amorphous InGaZnO$_{4}$ (a-InGaZnO$_{4}$), In atom (neighbours O at 2.10, 2.10, 2.16, 2.17, 2.21 and 2.45 Å; nearest metal Ga at 3.06 Å; 5.3 Å from the defect) at an O vacancy holding one H (charge 0; as H on metal; the missing O was bonded to 2 In, 1 Ga and 1 Zn; nearest metals In at 1.9 Å, In at 2.1 Å, Zn at 2.2 Å, Ga at 3.3 Å and Ga at 3.4 Å); HSE06 on r²SCAN geometries (remark: not checked against measurements; a learned potential made the glass; it may ionize in a larger cell; this method's Ga and In couplings were 30 to 70% too small in two measured radicals; the isotropic part lacks core polarization; this form is never the stable one in HSE06); isotropic hyperfine constant A$_{iso}$ of ¹¹⁵In: 110 MHz; A$_{min}$(¹¹⁵In) (hyperfine principal value of smallest magnitude): 108 MHz; ¹¹⁵In hyperfine coupling tensor principal component (intermediate in magnitude): 108 MHz; ¹¹⁵In hyperfine coupling tensor principal component (largest in magnitude): 113 MHz